- IrRhGe<sub>2</sub> (P2<sub>1</sub>/c, monoclinic), superlattice period 2 + 2: r²SCAN V/N 15.3 Å^3/atom